DFT results

Formula  Symmetry  Theory  Density of states at the Fermi energy [per eV per atom]
Au8ZnGe2  C2/m  r2SCAN  0.28
Sr3Zn2Al9  Immm  r2SCAN  0.34
intermetallic Mg2Ir2Al3  C2/m, monoclinic  r2SCAN  0.38
intermetallic Ta6NbW  Cmmm, orthorhombic  r2SCAN  1.15